Computed values

Compound  System  Theory  Remark  Quadrupole coupling C_Q of ¹⁷O [MHz]  Field-gradient asymmetry η
a-In2O3  O atom (bonded to 4 In; 3.19 Å from the defect) at an O vacancy holding one H (charge +1; as H on metal; the missing O was bonded to 4 In; nearest metals In at 2.0 Å, In at 2.1 Å, In at 2.2 Å, In at 2.9 Å and In at 3.5 Å)  r2SCAN meta-GGA  such values missed their lab check; a learned potential made the glass  5.40  0.32